Q: What does DD-PBE0 on HSE06 geometries give for the Sc_Ga-Fe_Ga associate in wurtzite gallium(III) nitride (P63mc) (charge +1, spin 2, about C1 symmetry, nucleus: Ga with 4 N at 1.92 to 1.98 Å, 3.23 Å from the atom with the most spin) (remark: the isotropic part lacks core polarization)?
A: The isotropic ⁶⁹Ga hyperfine coupling a is 14.7 MHz and the axial ⁶⁹Ga hyperfine coupling b (A∥ = a + 2b) is 1.93 MHz.